Calculated properties

When a surface Ta atom (bonded to 3 N, and to Cl of the adsorbate; level with the adsorbate-free surface's top heavy atom; one of 5 alike) beside reacted HfCl4 (split into Cl2Hf (on Ta) and 2 × Cl (on Ta)) on bare θ-TaN(0001), ending in Ta (θ = 1.12 nm⁻²) is calculated with r2SCAN ΔSCF on r2SCAN+rVV10 geometries (remark: its lab check passed, but had no case like this; the surface is metastable, as it has a lower form; other products may be lower), the Ta 4f7/2 binding energy shift relative to the substrate peak is -0.75 eV, the Ta 4f7/2 initial-state shift vs. the substrate line is -0.32 eV and the final-state (screening) contribution to the Ta 4f7/2 binding energy shift from the substrate line is -0.43 eV.